First-principles data

r2SCAN+rVV10 gives the Ruddlesden–Popper (RP) compound Sr4Hf3O10 (stress-free) (remark: not checked against measurements; the Ruddlesden-Popper cell can't hold tilts that may lower it) an energy relative to 3 perovskite SrHfO3 + 1 rock-salt SrO of 114.6 meV per formula unit.